Simulation summary

[hybrid DFT (HSE06)] Ru-Pt-Al compound Ru2PtAl3 (No. 65), pressure: 4.5 GPa (remark: without LO-TO splitting): highest-frequency Γ mode without LO–TO splitting = 367 cm⁻¹
[vdW-DF2] La2GaSi2Ge (No. 187), with the lattice vectors of La2GaAl2Ge: density of electronic states g(E) within roughly 0.2 eV on either side of the Fermi level = 0.649 states/eV per atom
[PET-OMAD-S+D3(BJ) (machine-learned potential)] Mg3AsBr3 (No. 6) (remark: doubtful: it relaxed to a cell whose proportions differ from the given one's by over 8%): wavenumber of the lowest-lying optical phonon at the Brillouin zone centre (negative if imaginary) = 34.12 cm⁻¹
[hybrid DFT (HSE06)] lithium oxide LiO8 (No. 8), pressure: 1.5 GPa (remark: doubtful: it relaxed to a cell whose proportions differ from the given one's by over 8%): wavenumber of the lowest-lying optical phonon at the Brillouin zone centre (negative if imaginary) = 51.38 cm⁻¹
[mBEEF] Ti3Mo3Ge2Si (No. 189): density of electronic states g(E) within roughly 0.2 eV on either side of the Fermi level = 0.763 states/eV per atom
[MGGAC] CdAlSbS (No. 160): me* = 0.22 m0
[MACE-MPA-0 (machine-learned potential)] Mg-Ru-Al compound Mg2RuAl (No. 194): incompressibility = 85 GPa
[DFT (r2SCAN)] Mg-Mn-Pt compound MgMnPt2 (No. 47): density of electronic states g(E) within roughly 0.4 eV on either side of the Fermi level = 0.286 states/eV per atom, largest on-site spin moment = 4.210 μB
[DFT (LDA)] rhodium indium bromide RhInBr6 (No. 5): VRH shear modulus G = 11.38 GPa, Young's modulus E in the Hill approximation = 29.42 GPa, ν (Hill average) = 0.293
[DFT-PBEsol] Nb-Mo-Ru-Pt compound NbMoRuPt (No. 40): density of electronic states g(E) within roughly 0.2 eV on either side of the Fermi level = 0.933 states/eV per atom
[DFT (LDA)] Au-Sn compound AuSn (No. 187), with the lattice vectors of AuAl: density of electronic states g(E) within roughly 0.2 eV on either side of the Fermi level = 0.445 states/eV per atom
[hybrid DFT (HSE06)] ordered Zn0.25Hg0.75Te (No. 215): formation enthalpy = -0.36 eV atom⁻¹
[OFR2] Ca-Au compound CaAu2 (No. 74), with the lattice vectors of CaZn2: density of electronic states g(E) within roughly 0.2 eV on either side of the Fermi level = 0.343 states/eV per atom
[DFT-PBEsol] Zr-Fe-Al compound Zr2FeAl3 (No. 166): V/N = 16.4 A^3/atom
[DFT (r2SCAN)] Y-Pd-Al compound YPd2Al (No. 194), pressure: 3 GPa: wavenumber of the lowest-lying optical phonon at the Brillouin zone centre (negative if imaginary) = 78.37 cm⁻¹
[DFT (LDA)] ordered PdIn0.5Al0.5 (No. 225): density of electronic states g(E) within roughly 0.2 eV on either side of the Fermi level = 0.308 states/eV per atom, ΔE relative to P4/mmm = 64.78 meV per atom